Calculated properties

| Crystal | System | Theory | Bond-averaged d(Bi–host) for Bi in the surface atomic layer [Å] | Mean Bi–host bond distance with Bi in the 2nd atomic layer [Å] | Mean distance from Bi in the third atomic layer to its bonded host neighbours [Å] | Mean Bi-host bond length, fourth atomic layer [Å] | Average Bi–host bond length for Bi in the sixth atomic layer [Å] | Average Bi–host bond length in the top atomic layer with the site's H removed [Å] |
|---|---|---|---|---|---|---|---|---|
| H-covered Ge(110) | neutral Bi atom on Ge's site, 1.36 nm² cell | r2SCAN+rVV10 | 2.91 | 2.79 | 2.72 | 2.71 | 2.71 | 2.72 |